According to r2SCAN-D4//PBE0-D3(BJ), the gas-phase reaction SiHMe3 + H2O → SiHMe2(OH) + CH4 has an enthalpy of reaction at 298 K of -102.1 kJ/mol. At the CCSD(T)//ωB97X-D3(BJ) level, the protonolysis reaction SiH₂I₂(g) + HCOOH(g) → SiHI₂OCHO(g) + H₂(g) shows a ΔH_rxn at 298 K of -72.5 kJ/mol. According to CCSD(T)//PBE0-D3(BJ), the gas-phase reaction SiMeCl3 + H2O → SiMeCl2(OH) + HCl has an enthalpy of reaction at 298 K of -18.7 kJ/mol. According to PBE0-D3(BJ), the gas-phase reaction CH3C(CH2)NCH2 → CH2CNCH2 + CH3 (remark: not checked against measurements) has an enthalpy of reaction at 298 K of 346.3 kJ/mol and an entropy change of the reaction at 298 K and 1 bar of 168 J/(mol K). At the ωB97M-V//ωB97X-D3(BJ) level, the gas-phase silylation MoCl5 + SiH4 → Mo(SiH3)Cl4 + HCl (remark: not checked against measurements) shows a ΔH_rxn at 298 K of 19.3 kJ/mol, a Gibbs free energy change for the reaction at 100 °C and 1 bar of 14.2 kJ/mol, a Gibbs free energy change for the reaction at 200 °C and 1 bar of 13.0 kJ/mol, a Gibbs free energy change for the reaction at 300 °C and 1 bar of 11.7 kJ/mol and a Gibbs free energy change for the reaction at 400 °C and 1 bar of 10.3 kJ/mol. At the ωB97M-V//PBE0-D3(BJ) level, the gas-phase reaction Al(C2H5)3 → AlH(C2H5)2 + C2H4 (remark: this method missed its lab check) shows an enthalpy of reaction at 298 K of 120.7 kJ/mol. At the CCSD(T)//ωB97X-D3(BJ) level, the gas-phase reaction HfI4 + cyclo[NHSiH2NHSiH2] → Hf(cyclo[NSiH2NHSiH2])I3 + HI (second reactant: a molecular model of a silazane ring of two Si; surface modeled: silicon nitride) (remark: not checked against measurements; a structure keeps a stray imaginary mode) shows a ΔH_rxn at 298 K of 20.9 kJ/mol. According to PBE0-D3(BJ)//ωB97X-D3(BJ), the protonolysis reaction SiCl₄(g) + HI(g) → SiCl₃I(g) + HCl(g) has a ΔH_rxn at 298 K of 15.7 kJ/mol. At the PW6B95-D3(BJ)//ωB97X-D3(BJ) level, the gas-phase insertion TaBr5 + SiCl2 → Ta(SiBrCl2)Br4 (remark: the same calculation in ωB97M-V missed its lab check on transition metals' reaction enthalpies; the bond is only partly broken in the product) shows a ΔH_rxn at 298 K of -128.0 kJ/mol. At the r2SCAN+rVV10//PBE0-D3(BJ) level, the gas-phase reaction W((CH3)3CN)2(N(CH3)2)2 → W((CH3)3CN)2(N(CH3)2) + N(CH3)2 (remark: not checked against measurements) shows an enthalpy of reaction at 298 K of 335.6 kJ/mol. According to r2SCAN-D4//PBE0-D3(BJ), the gas-phase reaction RhCp(CO)2 + H2 → RhH(CO)2 + CpH (remark: not checked against measurements) has an enthalpy of reaction at 298 K of 184.3 kJ/mol. According to optB88-vdW//PBE0-D3(BJ), the gas-phase reaction RuCl2(CO)3 → RuCl(CO)3 + Cl (remark: not checked against measurements) has an enthalpy of reaction at 298 K of 317.8 kJ/mol. At the ωB97M(2)//PBE0-D3(BJ) level, the gas-phase reaction Sn(OMe)4 + HF → SnF(OMe)3 + MeOH (remark: not checked against measurements) shows an enthalpy of reaction at 298 K of -31.3 kJ/mol. According to ωB97M(2)//PBE0-D3(BJ), the gas-phase reaction MoCpH(CO)3 + NH3 → MoCp(NH2)(CO)3 + H2 (remark: not checked against measurements) has an enthalpy of reaction at 298 K of 87.4 kJ/mol. According to PBE0-D3(BJ)//ωB97X-D3(BJ), the protonolysis reaction Al(C₂H₅)₃(g) + CH₃OH(g) → Al(C₂H₅)₂(CH₃O)(g) + C₂H₆(g) has a ΔH_rxn at 298 K of -147.0 kJ/mol. At the r2SCAN-D4//PBE0-D3(BJ) level, the gas-phase reaction Ge(NMe2)4 + H2S → Ge(NMe2)3(SH) + HNMe2 (remark: not checked against measurements) shows an enthalpy of reaction at 298 K of -36.7 kJ/mol.